DFT results

Within BLYP, a neutral Sc vacancy in FeScO3 (space group R32) (40-atom cell) is found to have a net spin moment of the cell of 3 μB and a largest spin moment on one atom of 3.663 μB.
Within PBE, the point defect Zr_Ta in monoclinic lanthanum orthotantalate (space group P21/c) (substituted fraction x = 1/4) is found to have a net spin moment of the cell of 0.924 μB and a largest spin moment on one atom of 0.092 μB.
Within PBEsol, the point defect Bi_Ti in cubic strontium titanium trioxide (space group Pm-3m) (substituted fraction x = 1/8) (remark: doubtful) is found to have a net spin moment of the cell of 0.457 μB and a largest spin moment on one atom of 0.113 μB.
Within rev-vdW-DF2, the neutral point defect V_N (site 4 of 8) in B7N8Sc (space group Cm) (supercell size: 48 atoms) (remark: doubtful) is found to have a net spin moment of the cell of 1 μB.
Within PBE0, the point defect Pb_Ga (site 1 of 2) in AlGaN2 (space group P3m1) (25% Pb-doped) (remark: doubtful: the moment doesn't fit the electron count, so bands are partly filled on this k-mesh) is found to have a net spin moment of the cell of 0.520 μB and a largest spin moment on one atom of 0.192 μB.
A neutral Zn vacancy (site 1 of 3) in MgZnO2 (space group P3m1) (36-atom cell) was studied in PBEsol (remark: doubtful: the moment doesn't fit the electron count, so bands are partly filled on this k-mesh), where its net spin moment of the cell equals 1.751 μB and its largest spin moment on one atom equals 0.297 μB.
The point defect Hg_Na in sodium lanthanum oxide (NaLaO2) (space group R-3m) (substituted fraction x = 1/7) was studied in PBEsol (remark: doubtful), where its net spin moment of the cell equals 0.484 μB and its largest spin moment on one atom equals 0.128 μB.
The point defect N_O in calcite-type gallium orthoborate (4.17% N-doped) was studied in LDA, where its net spin moment of the cell equals 1 μB and its largest spin moment on one atom equals 0.531 μB.
The point defect Mn_Cd (site 3 of 5) in Cd5S4Se (space group Cm) (substituted fraction x = 1/15) was studied in r2SCAN, where its net spin moment of the cell equals 5 μB and its largest spin moment on one atom equals 4.329 μB.
Within rSCAN, the neutral point defect V_Mg in magnesium germanium nitride (MgGeN2) (space group R-3m) (supercell size: 28 atoms) is found to have a net spin moment of the cell of 2 μB and a largest spin moment on one atom of 0.163 μB.
Within RPBE+D3, the point defect Te_I (4-fold site) in I2Li4Se2Sr (space group P4/mmm) (substituted fraction x = 1/8) is found to have a net spin moment of the cell of 0.997 μB and a largest spin moment on one atom of 0.329 μB.
Within r²SCAN+D3(BJ), the point defect P_C (site 3 of 10) in C2SiTi (space group Cm) (substituted fraction x = 1/20) is found to have a net spin moment of the cell of 1 μB and a largest spin moment on one atom of 0.111 μB.